With DFT (r2SCAN), we obtain for an O atom (neighbours Ga at 1.98 Å (which has 4 O), In at 2.05 Å (4 O), In at 2.06 Å (5 O), Zn at 2.11 Å (4 O); 1.87 Å from the defect) at an O vacancy (charge +2; the missing O was bonded to 3 In and 1 Zn; nearest metals Zn at 2.1 Å, In at 2.3 Å, In at 2.4 Å, In at 2.6 Å and Ga at 3.8 Å) in amorphous multicomponent oxide with In, Ga and Zn cations in a mole ratio of 3:1:1 (remark: not checked against measurements; a learned potential made the glass; without the cell's charged background, about 0.2 eV higher per unit of positive charge; with the core hole its sign may differ) an initial-state O 1s core-level binding energy shift relative to the O average in the defect-free film of 1.45 eV and an initial-state O 1s core-level shift (CLS) from the same atom's binding energy in the pristine structure of 1.23 eV. With r²SCAN on HSE06 geometries, we obtain for molybdenum on the titanium site in tetragonal SrTiO3 (charge 0, spin 1, about C4h symmetry, nucleus: O with 1 Mo at 1.96 Å, 1 Ti at 1.97 Å and 2 Sr at 2.70 to 2.71 Å, 1.96 Å from the atom with the most spin, mean of 4 alike) (remark: some of the distortion may be the host's own) an electric quadrupole interaction constant eQV_zz/h of O-17 of -1.05 MHz and an atomic spin population (Voronoi partitioning) of 0.035 electrons. With r²SCAN on r²SCAN+rVV10 geometries, we obtain for an N atom (bonded to 2 H and N, and to Hf of the surface; donating an H bond to O; one of 2 alike) of intact adsorbed N2H4 on clean m-HfO2(001) (θ = 0.95 nm⁻²) (remark: the surface is metastable, as it has a lower form) an initial-state Bader charge of N (no core hole) of -0.86 e, a final-state Bader charge of N, including the core-hole charge of -1.00 e, a ΔN_Bader of the adsorbate (core-hole state minus ground state, overestimates charge transfer) of 0.24 and a spread of the N 1s initial-state shifts across like atoms (highest minus lowest) of 0.22 eV. With G0W0@ωB97X-D3(BJ)//ωB97X-D3(BJ), we obtain for gaseous NbF2Cl (name: chlorodifluoroniobium) (remark: not checked against measurements) an E_B of occupied level 7 (numbered from the HOMO, degenerate levels grouped) of 15.5 eV, an E_B of occupied level 8 (numbered from the HOMO, degenerate levels grouped) of 16.0 eV, an E_B of occupied level 9 (numbered from the HOMO, degenerate levels grouped) of 16.3 eV, an E_B of occupied level 10 (numbered from the HOMO, degenerate levels grouped) of 17.0 eV, an E_B of occupied level 11 (numbered from the HOMO, degenerate levels grouped) of 24.4 eV and an E_B of occupied level 12 (numbered from the HOMO, degenerate levels grouped) of 35.6 eV. Calculations on an O atom (bonded to 3 In and 1 Ga; 2.56 Å from the defect) at an O vacancy holding two H (charge +2; as one H on metal and a hydroxyl; the missing O was bonded to 4 In; nearest metals In at 2.1 Å, In at 2.2 Å, In at 2.5 Å, In at 2.6 Å and Ga at 3.6 Å) in amorphous In-Ga oxide (In:Ga = 2:1) with DFT (r2SCAN) (remark: such values missed their lab check; a learned potential made the glass; the sign means little, as η is near 1) yield a ¹⁷O C_Q of 1.93 MHz and an asymmetry parameter η of the electric field gradient tensor of 0.94. Calculations on the etch step (*N)SiF3 + HF(g) → *NH + SiF4(g) (HF breaking the last Si-N back bond; once the site has reacted with 2 HF; the site also has a dative bond to *NH2) on amorphous Si3N4 surface terminated with 4.3 NH2 and 4.3 NH per nm² (Si site with initial bond lengths Si–F 1.61, 1.61 and 1.63 Å, Si–N 1.73 and 2.15 Å, cleavage of the 1.73 Å bond, 1.16 nm² surface cell) with r²SCAN+rVV10 (remark: not checked against measurements; one patch of a glass that a learned potential made; one site of one small amorphous model; the surface is metastable, as it has a lower form) yield a reactant adsorption energy (negative if bound) of -0.89 eV. Calculations on the reaction Si-O + H2 → Si-H + H-O of one molecule with one Si-O bond in Al2SiO5 (amorphous) (at a typical 1.64 Å Si–O bond (attacked Si with CN = 4 to O, leaving O bound to 1 Si + 2 Al, angles 128° and 132° to the bond), initial state with the molecule next to it) with r²SCAN+rVV10 (remark: a learned potential made the glass) yield a Si–O distance (attacked atom to leaving atom) of 1.65 Å, an internuclear distance r between the target silicon and the molecule's hydrogen atom that attacks it of 5.04 Å, a d(H_attacking–H_transferred) of 0.75 Å and a distance between the leaving-group oxygen and the transferring hydrogen of 3.72 Å. With harmonic transition-state theory on r²SCAN+rVV10//rev-vdW-DF2, we obtain for the reaction HCl* → Cl* + H* on Si/Ti-terminated C54-TiSi2(131) (axes a < b < c) (remark: the same calculation in rev-vdW-DF2 missed its lab check on barriers; no saddle, as the path falls straight to the products; a reactant or product has no intact minimum) a log10 k_b (s⁻¹ per site, unit coverages) at 300 °C of -5.0. With ωB97X-D3(BJ), we obtain for the reactant complex of the gas-phase protolysis Ni(Me-amd)2 + HCOOH → Ni(Me-amd)(HCOO) + HMe-amd (singlet; HMe-amd: N,N'-dimethylacetamidine, Me-amd: N,N'-dimethylacetamidinate) an entropy relative to the separated reactants at 298 K and 1 bar of -165.9 J/(mol K) and a total Hirshfeld charge of the reactant 1 fragment of 0.09 e. Calculations on NH2* on O-precovered Ru(0001), 13.8 O nm⁻² (cell cross-section 1.02 nm^2) with rev-vdW-DF2 (remark: this method missed its lab check on clean surfaces; the layer rearranges into a higher form than its reference, and a lower one may exist) yield a formation energy ΔE_f with respect to gaseous NH3 and H2 of 0.39 eV and a ΔE_ads relative to the clean surface (positive = weaker adsorption) of 1.14 eV. With RPBE//r²SCAN+rVV10, we obtain for the reaction SbH3(g) → SbH2* + H* (dissociative adsorption) at the two atoms of the upper terrace's last dimer (bare Si and bare Si) on otherwise H-saturated Si(001)(2×1) containing rebonded SB steps (periodic surface cell, 4.73 nm²) (remark: r2SCAN+rVV10 missed its lab check on barriers; a barrierless path may exist; a lower path may exist) a transition-state energy relative to the adsorbed state of 0.13 eV, an E_TS relative to separated reactants of 0.17 eV, a barrier for the reverse reaction of 2.27 eV and an effective energy barrier (largest climb from any state to any later state on the path) of 0.17 eV. Calculations on Co_1 on Ag(100) with transition-state theory on PBEsol with r²SCAN+rVV10's prefactor (remark: the same calculation in r2SCAN+rVV10 missed its lab check on barriers; the prefactor is assumed, and may be tenfold off) yield a rate per path of the adatom exchange mechanism with a surface-layer atom at 25 °C of 20000 s⁻¹, a rate per path of the adatom exchange mechanism with a surface-layer atom at 100 °C of 930000 s⁻¹, a rate per path of the adatom exchange mechanism with a surface-layer atom at 250 °C of 7.2e+07 s⁻¹ and a rate per path of the adatom exchange mechanism with a surface-layer atom at 400 °C of 8e+08 s⁻¹. Calculations on rhombohedral Ge1 Te1 (R3m, No. 160) (polar rhombohedral structure, in biaxial tension in (10-10), equal strains in the plane, free along its normal) with DFT (r2SCAN) (remark: past the first instability in r2SCAN) yield a length of the most stretched Ge–Te bond at 18% biaxial strain of 3.956 Å, a length of the most stretched Ge–Te bond at 20% biaxial strain of 4.034 Å and a length of the most stretched Ge–Te bond at 22% biaxial strain of 4.123 Å. Calculations on magnesium on the gallium site adjacent to manganese on the gallium site in wurtzite GaN (charge +1, spin 1, about Cs symmetry, nucleus: Mg with 4 N at 2.02 to 2.14 Å, part of the defect, 3.19 Å from the atom with the most spin) with PBEsol on HSE06 geometries (remark: the isotropic part lacks core polarization) yield an isotropic part of the ²⁵Mg hyperfine tensor of -0.86 MHz and an anisotropic ²⁵Mg hyperfine coupling constant b (A∥ = a + 2b) of -0.20 MHz. Calculations on iron at an interstitial site in zincblende ZnTe with r²SCAN+rVV10 (remark: the guest may have taken a host atom's site) yield a distance between Fe and its nearest neighbor Zn in the 0 charge state of 2.37 Å and a distance between Fe and its nearest neighbor Zn in the -1 charge state of 2.44 Å. With DFT (PBEsol), we obtain for the band of the scissor of CH2 bonded to C and N (mixed with the antisymmetric deformation of CH3 bonded to C; antisymmetric deformation of CH3 bonded to N; one mode per cell) at the reacting site before the step (O)2Hf(NEtMe)2* + H2O → (O)2Hf(NEtMe)(OH)* + HNEtMe (earlier: Hf(NEtMe)4 binds at O-H and loses NEtMe as HNEtMe, then the grafted group loses NEtMe as HNEtMe to another O-H) on amorphous SiO2 with 4.1 OH per nm² (1.5 nm² cell) (remark: not checked against measurements; one small patch, and a learned potential made the glass; rough, from few k-points) an integrated IR absorption intensity per cell, summed over both in-plane polarisations of 1.4 km/mol. Calculations on gallium on the boron site in hexagonal titanium boride (TiB2) (P6/mmm, No. 191) with DFT (r2SCAN) (remark: not checked against measurements; may not be converged with the cell's size) yield a defect formation energy of dissolved Ga, chemical potentials fixed by bulk Ga and bulk B of 4.14 eV. Calculations on amorphous Ru60W15C25 (melt-quenched, atoms at rest) with r²SCAN + Kubo-Greenwood on PBEsol geometries (remark: this method missed its lab check on glasses; some light atoms bonded to each other; a learned potential made the glass) yield a residual electrical resistivity of 136 uOhm cm. With HSE06 on r²SCAN geometries, we obtain for an O atom (bonded to 1 In and 3 Zn; 3.00 Å from the defect) at an O vacancy (charge +2; the missing O was bonded to 2 In and 2 Zn; nearest metals Zn at 2.2 Å, Zn at 2.7 Å, In at 2.8 Å, In at 3.0 Å and Zn at 3.1 Å) in amorphous In-Zn mixed oxide with a molar In-to-Zn ratio of 1:2 (remark: such values missed their lab check; a learned potential made the glass) a ¹⁷O C_Q of -3.77 MHz. With r²SCAN+rVV10//rev-vdW-DF2, we obtain for the reaction Ti(N(CH3)2)3Cp(g) + 2 SiH3Cl(g) → TiSi(s) + 3 CH3NCH2(g) + SiCl2(g) + 5/2 C2H4(g) + 2 H2(g) (remark: this method missed its lab check, putting depositions too far uphill) a reaction energy (electronic) of 6.18 eV, a Gibbs free energy of reaction at 200 °C and 1 bar partial pressure of each gas of 1.87 eV, a Gibbs free energy of reaction at 300 °C and 1 bar partial pressure of each gas of 1.04 eV and a Gibbs free energy of reaction at 400 °C and 1 bar partial pressure of each gas of 0.22 eV. Calculations on Y-doped wurtzite AlN with Y on 8.33% of cation sites (uniform switching path through layered-hexagonal, (0001) film, ε_biax = +2%, one quasirandom Al44Y4N48 cell) with HSE06 on r²SCAN+rVV10 geometries yield a theoretical band gap (at the transition state) of 3.85 eV. With r²SCAN+rVV10, we obtain for a free-standing (001) film of 6 cation layers cut from monoclinic (P21/c) HfO2 (2×1 cell, bare, doped with 2 Al for Hf and 1 O vacancy per 53 Å² cell, dopants in the second cation layer) (remark: not checked against measurements; the k-mesh can miss a band edge) an ionisation potential of the dopant-side surface of 8.00 eV, an electron affinity E_ea of the film face nearer the dopant atoms of 3.82 eV and a theoretical band gap (counting any surface states) of 4.18 eV. With DFT (r2SCAN), we obtain for an O atom (bonded to 4 In; 2.79 Å from the defect) at an O vacancy holding two H (charge 0; as two H on metals; the missing O was bonded to 2 In and 2 Zn; nearest metals In at 2.1 Å, Zn at 2.3 Å, In at 2.4 Å, Zn at 2.6 Å and Zn at 3.7 Å) in amorphous multicomponent oxide with In, Ga and Zn cations in a mole ratio of 5:1:3 (remark: such values missed their lab check; a learned potential made the glass; the sign means little, as η is near 1) a ¹⁷O C_Q of -2.57 MHz and an asymmetry parameter η of the electric field gradient tensor of 0.90. With hybrid DFT (HSE06), we obtain for interstitial hydrogen near the interface between SiO2 and Si(001) (Δz = 1.2 Å into Si from interface 1, 2 Si bonded in the +1 state, 1 Si in the -1 state) (remark: one site in one model) a M_tot (spin) for charge state 0 of 1 Bohr magnetons, a closest-neighbor bond length of the H atom, to Si, charge state 0 of 1.494 Å, an IAO atomic charge of H for the defect in charge state 0 of -0.17 e and a largest atomic Hirshfeld spin population, on Si, charge state 0 of 0.46 Bohr magnetons. With DFT (PBEsol), we obtain for the band of the N-H stretch of hydrogen-bonded NH bonded to C and Si (one mode per cell) at the reacting site before the step O-SiH2(NHtBu)* + H2O → O-SiH2(OH)* + tBuNH2 (earlier: SiH2(NHtBu)2 binds at O-H and loses NHtBu as tBuNH2) on a-InGaZnO4 with 6.9 surface OH sites per nm² (supercell cross-section 1.2 nm²) (remark: not checked against measurements; one small patch, and a learned potential made the glass; rough, from few k-points) an integrated IR absorption intensity per cell, summed over both in-plane polarisations of 39 km/mol. Calculations on solid Ba(C14H23)2(thf) (C14H23 has SMILES CC(C)c1cc(C(C)C)c(C(C)C)[cH-]1) (molecular crystal, space group C2/c, Z = 2 in the primitive cell, hypothetical structure based on the Sr analogue) with rev-vdW-DF2 (remark: this method missed its lab check on differences between like compounds) yield a zero-point energy change on sublimation of -5.2 kJ/mol. Calculations on nickel at the coincidence-lattice interface between Mo(110) and bcc Ta(110) (on the most compressed Mo site, 1 solute/0.63 nm², 9:8 surface cells, twisted by 19.5°, Ta strained by 1.1% and 1.1% in plane) with DFT (r2SCAN) (remark: not checked against measurements; an idealized interface, with no sites tried inside the Ta; an atom of the conductor has entered the other material) yield an energy of the segregated solute minus that of the solute on a substitutional site in bulk Mo of 0.21 eV. Calculations on Cl trapped at a vacancy of Mo in MoSi2 (I4/mmm) (Cl next to 5 Si) with DFT (r2SCAN) (remark: not checked against measurements) yield a binding energy of interstitial chlorine to the vacancy excluding ZPE (positive for attraction) of 5.82 eV and an E_b of interstitial Cl to the vacancy (with ZPE, E_b > 0 for attraction) of 5.84 eV. Calculations on the gas-phase dissociative ionization e⁻ + ZnMe(OAc) → Zn(OAc) + CH3⁺ + 2 e⁻ with CCSD(T)//ωB97X-D3(BJ) (remark: not checked against measurements) yield a reaction threshold energy from thermochemistry at 0 K of 13.02 eV. With PBEsol on HSE06 geometries, we obtain for La on Hf's site next to N on O's site in HfZrO4 (Pc) (polar orthorhombic phase, Hf and Zr in alternate (001) planes, charge +1, spin 1/2, on the O site with 2 Hf and 2 Zr at a mean 2.19 Å, about C1 symmetry, nucleus: Zr with 7 O at 2.00 to 2.38 Å and 1 N at 2.15 Å, 2.15 Å from the atom with the most spin) (remark: this charge is never the stable one; the isotropic part is numerically unsure by about 3 MHz; the isotropic part lacks core polarization) an a_iso(⁹¹Zr) of 8.45 MHz. With hybrid DFT (HSE06), we obtain for S on O's site next to a vacancy of Zn in wurtzite ZnO (P63mc) (charge +1, spin 1/2, about C1 symmetry, nucleus: Zn with 3 O at 1.92 to 1.93 Å and 1 S at 2.69 Å, 2.69 Å from the atom with the most spin) (remark: the isotropic part lacks core polarization) a smallest-magnitude principal value of the ⁶⁷Zn hyperfine tensor of 2.09 MHz, a principal component of A(⁶⁷Zn) with the second-largest absolute value of 3.31 MHz and a largest-magnitude principal value of the ⁶⁷Zn hyperfine tensor of 14.9 MHz. With DFT (PBEsol), we obtain for Zn- and W-codoped o-Hf0.5Zr0.5O2 (Pca2₁), Zn at 6.25% and W at 6.25% of the cation sublattice (mechanically free, single Hf14Zr14Zn2W2O64 SQS, monodomain, long axis as 1, polarization as 3, sign of P taken from the fluorite reference) (remark: not checked against measurements) a stress-form piezoelectric constant (e33) of -1.47 C/m², a stress-form piezoelectric constant (e31) of -2.09 C/m², a stress-form piezoelectric constant (e32) of -1.61 C/m², a stress-form piezoelectric constant (e15) of -0.30 C/m² and a stress-form piezoelectric constant (e24) of 0.71 C/m².